DFT results

| formula | system | functional | remark | result |
|---|---|---|---|---|
| Pca2_1 ZrO2 (101) slab in vacuum (8 cation layers) | polar direction c, 37 Å² surface cell with 1 F⁻ attached to the positive face and 1 O exchanged for F on the negative face | LDA on r2SCAN+rVV10 geometries | not checked against measurements; the bare film is only metastable | reaction energy ΔE_r of the bare film with HF, releasing H2O, per pair of charges placed on the faces (negative if exothermic) -4.028 eV |
| t-Hf0.5Zr0.5O2 (101) slab in vacuum (P42/nmc, 5 cation layers) | indexed with a = 3.6 Å, b = 3.6 Å, c = 5.2 Å, alternating Hf/Zr layers, coverage of 1 HCl per 45 Å² surface cell on each side | PBEsol on r2SCAN+rVV10 geometries | not checked against measurements; the bare film is only metastable | average adsorption energy E_ads per HCl molecule, referenced to the clean slab (negative if favourable) -1.921 eV |